[DFT-HSE06] ZnPtIrTa [I-4m2]: D(E) averaged from about 0.2 eV below to about 0.2 eV above EF = 0.073 states/eV per atom, G_VRH = 107.4 GPa, E_VRH = 283.3 GPa, C11 = 331.4 GPa, C12 = 234.9 GPa, C13 = 194.8 GPa